First-principles data

Formula  Space group  Theory  net magnetic moment μ [Bohr magnetons per atom]
cubic MnRu₂V  Fm3̄m  r2SCAN  1.01
LiAgGeO2  I-4  r2SCAN  0.00
orthorhombic CrF₈Fe₂NaO  Pnma  r²SCAN+U  0.00
rock-salt InN  Fm-3m  r2SCAN  0.00
orthorhombic chlorine trifluoride (ClF₃)  Cmc2₁  rev-vdW-DF2  0.00
Co5Ga4  I4/mmm  r2SCAN  0.31
(H3O)Fe2O(AsF5)(AsF6)3F2  P21/m  r²SCAN+U+rVV10  0.00
Ba4Be4Si19  R3c  r2SCAN  0.00
hexagonal B₃FeO₆  P6₃/mmc  r²SCAN+U  0.00
orthorhombic Ba₂Sc₂Se₅  Pnma  r2SCAN  0.00
tetragonal CuLaSiTe₄  P4/nbm  HSE06+D3  0.00
tetragonal Co₅Si₃  I4/mcm  r2SCAN  0.59